Calculated properties

| crystal | system | method | remark | ground-state intrinsic atomic orbital charge q_IAO of C [e] |
|---|---|---|---|---|
| SiO2 on the polar planes of SiC (4H polytype, model 4) | C atom (bonded to 1 C at 1.52 Å and 3 Si at 1.96 to 2.01 Å; 1.6 Å from the defect's centre; 1.3 Å into the 4H-SiC from the interface at the Si face (0001) of 4H-SiC) at a regular C-C bond with added F (charge +1; 0.2 Å into the 4H-SiC from the interface at the Si face (0001) of 4H-SiC) in a stack | HSE06 | one small model of the interface; the passivant doesn't stay bonded at the defect; a bond of the stack has broken; the named bond stays whole, and another breaks | -0.75 |